interstitial H in amorphous In-Hf oxide (In:Hf = 5:1), Fermi level at the conduction band minimum, against ½H2; HSE06 hybrid DFT (remark: a learned potential made the glass; not checked against measurements); σ(E_f) at the most stable site across samples, q = +1 0.16 eV; between-sample standard deviation of the formation energy at the energetically most favorable site for charge -1, with the -1 state restricted to the hydride 0.13 eV
hydrogen interstitial defect in amorphous In-Sn-Zn oxide of metal composition In:Sn:Zn = 3:1:2, electron chemical potential at the CBM, ½H2 as the reservoir; HISS (remark: a learned potential made the glass; not checked against measurements); σ(E_f) at the most stable site across samples, q = +1 0.10 eV; between-sample standard deviation of the formation energy at the energetically most favorable site for charge -1, with the -1 state restricted to the hydride 0.12 eV